compound & space group & case & functional & remark & solute-vacancy binding energy (positive if they attract) [eV] \\
\hline
Ni$_2$Si (dinickel silicide) & Pnma, orthorhombic & vacancy-mediated zirconium diffusion, on Ni's site, paired with a vacancy of Ni, axes b < a < c & PBEsol on r²SCAN geometries & not checked against measurements & 0.46 \\
AlIr & Pm$\bar{3}$m, cubic & vacancy-mediated magnesium diffusion, on Al's site, paired with a vacancy of Al & r²SCAN & not checked against measurements; the ideal crystal is unstable in this method & -0.15 \\
IrSi (iridium monosilicide) & Pnma, orthorhombic & vacancy-mediated potassium diffusion, on Si's site, paired with a vacancy of Si, axes b < a < c & RPBE on r²SCAN geometries & not checked against measurements; may not be converged with the cell's size; the host rearranges differently round the pair and the lone vacancy; in the lowest pair an atom of Ir has filled the Si vacancy and left its own site empty & 2.24 \\
TaB$_2$ (tantalum diboride) & P6/mmm, hexagonal & vacancy-mediated cadmium diffusion, on Ta's site, paired with a vacancy of Ta & r²SCAN & not checked against measurements; the ideal crystal is unstable in this method; a structure wasn't relaxed in its final electronic state & 0.05 \\
ZrC (zirconium carbide) & Fm$\bar{3}$m, cubic & vacancy-mediated silicon diffusion, on C's site, paired with a vacancy of C & r²SCAN & not checked against measurements & 0.13 \\
NbC (niobium carbide) & Fm$\bar{3}$m, cubic & vacancy-mediated calcium diffusion, on Nb's site, paired with a vacancy of Nb & optB86b-vdW on r²SCAN geometries & not checked against measurements & -0.08 \\
TiN & Fm-3m & Ca migration by the vacancy mechanism, on Ti's site, paired with a vacancy of Ti & RPBE on r²SCAN geometries & not checked against measurements & 0.03 \\
WC & P-6m2 & Au migration by the vacancy mechanism, on W's site, paired with a vacancy of W & PBEsol on r²SCAN geometries & not checked against measurements & 1.18 \\